Calculated properties

PBEsol predicts that PbB<sub>2</sub>O<sub>3</sub>F<sub>2</sub> (Iba2) has a theoretical density of 6.04 g/cc.

r²SCAN gives ThHfON<sub>2</sub> (Pnma) a magnetic moment per atom of 0.00 μB per atom.

r2SCAN+rVV10 gives LaThTe<sub>2</sub>Cl<sub>3</sub> (Cmcm) an enthalpy of formation of -2.05 eV atom⁻¹.

PBE gives MnCr3N4 (P-6m2) a shear elastic modulus of 198 GPa and a Young's modulus of elasticity of 490 GPa.

PBE gives LiCaCl3 (Cmc21) an enthalpy of formation of -2.17 eV atom⁻¹.

r²SCAN gives Co<sub>2</sub>Ir<sub>3</sub>Pd<sub>3</sub> (P-3m1) an enthalpy of formation of 0.02 eV atom⁻¹.

r²SCAN predicts that Co2Ni4B3 (I4/mcm) has an atomic volume of 8.6 Å3/atom.

r²SCAN predicts that MoBO₃ (R3̄c) has an atomic volume of 10.0 Å3/atom.

PBEsol predicts that ZrNi<sub>4</sub>Al<sub>8</sub> (I4/mmm) has a mean linear thermal expansion coefficient at room temperature (full QHA, PBEsol) of 11.7 10⁻⁶/K and a fraction of the positive thermal expansion canceled by negative-Grüneisen modes at room temperature (PBEsol) of 0.0 %.

r²SCAN predicts that LaNi3In2 (P6/mmm) has a theoretical density of 8.37 g/cc, a signed distance to the hull of all other phases (positive above) of 57 meV atom⁻¹, a cohesive energy E<sub>c</sub> of 4.09 eV atom⁻¹ and a density of states at the Fermi level of 0.57 per eV per atom.

r²SCAN gives KCu<sub>2</sub>NbSe<sub>4</sub> (Ama2) an enthalpy of formation of -0.87 eV atom⁻¹.

r2SCAN+rVV10 predicts that MnSnO<sub>2</sub>(OH)<sub>2</sub> (Fdd2) has a magnetic moment per atom of 0.00 μB per atom.

r²SCAN predicts that Cs<sub>2</sub>Ca<sub>3</sub>Ge<sub>8</sub> (R-3) has a theoretical density of 3.46 g/cc, a signed distance to the hull of all other phases (positive above) of 86 meV atom⁻¹ and a cohesive energy E<sub>c</sub> of 3.37 eV atom⁻¹.

r²SCAN gives Sr<sub>2</sub>ScMoO<sub>6</sub> (I4/m) an enthalpy of formation of -3.10 eV atom⁻¹.

r²SCAN predicts that Li<sub>3</sub>IrO<sub>4</sub> (C2/m) has a magnetic moment per atom of 0.00 μB per atom.

PBEsol gives Na<sub>3</sub>RhF<sub>6</sub> (P2<sub>1</sub>/c) a magnetic moment per atom of 0.00 μB per atom.